Computed values

Se5Te3W4 in P3m1, uniaxially strained by -0.5% along [1-100]
functional: PBE+D3(BJ)
hole effective mass (harmonic mean over directions): 1.018 mₑ
strain energy per atom: 0.343 meV per atom
uniaxial normal stress (compression negative): -0.906 GPa

BaSrNb2O6 in P4/mmm, +3% biaxial strain in the (100) plane
functional: PBE
remark: doubtful
strain energy per atom: 26.41 meV per atom